Task: estimate the r²SCAN result for Pa3NaO8 (C2/m).
Answer: electronic permittivity by r2SCAN 5.22

Task: estimate the r²SCAN result for SnNa2O2 (C2/c).
Answer: electronic permittivity by r2SCAN 4.08

Q: What does r²SCAN give for CuGaSnS4 (I-4)?
A: The electronic permittivity by r2SCAN is 7.04.

Q: What does r²SCAN give for Bi2AgRbO4 (C2/m)?
A: The electronic permittivity by r2SCAN is 4.31.